Simulation summary

Calculations on Al replacing Cu in stannite copper zinc germanium selenide (1 in 10) with r²SCAN+rVV10 yield a substitution energy of 0.11 eV.
With PET-MAD-S 1.6 (machine-learned potential), we obtain for Sr replacing Ca in Ca2RuIr3Si4 (space group P-4m2) (1 in 8) a substitution energy of 0.44 eV.
With PET-OMat-S (machine-learned potential), we obtain for Nb replacing Sn in fluorite-type PtSn2 (space group Fm-3m) (1 in 16) a substitution energy of 0.09 eV.
Calculations on Y replacing La (15-fold site) in La2Zn5Sn (space group P2_1/m) (1 in 8) with optPBE-vdW (remark: doubtful: it includes the strain energy of another functional's geometry) yield a substitution energy of 0.14 eV.
With DFT-r2SCAN, we obtain for F replacing O in Bi3Se3O (space group P6_3/m) (1 in 4) a substitution energy of -0.16 eV.
Calculations on N replacing O in a sheet of TeO3 (tellurium trioxide) (1 in 24) with SevenNet-0 (machine-learned potential) yield a substitution energy of 4.30 eV.
With r²SCAN+D3(BJ), we obtain for Li replacing Zn in CdSnZnO3 (space group P2_1/m) (1 in 4) a substitution energy of -0.27 eV.
With r²SCAN+SOC, we obtain for Ag replacing Mg in BaCaMg (space group I4mm) (1 in 9) (remark: doubtful: it includes the strain energy of another functional's geometry) a substitution energy of -0.29 eV.
With r²SCAN+D3(BJ), we obtain for S replacing Te (site 1 of 3) in ZrTe3 (zirconium tritelluride) (space group P2_1/m) (1 in 24) a substitution energy of -0.73 eV.
Calculations on Ge replacing As (9-fold site) in YRu6As4 (space group P-6m2) (1 in 12) with PET-MAD-S 1.6 (machine-learned potential) yield a substitution energy of 0.27 eV.
With DFT-HSE06, we obtain for Hg substituting for Ag (site 1 of 2) in BaAg2SnSe3Te (space group P1) (1 in 8) (remark: doubtful: it includes the strain energy of another functional's geometry) a substitution energy of 0.94 eV.
With PET-OMat-S (machine-learned potential), we obtain for Sr replacing Rb in RbLaTl2Br6 (space group R3) (1 in 4) a substitution energy of -0.65 eV.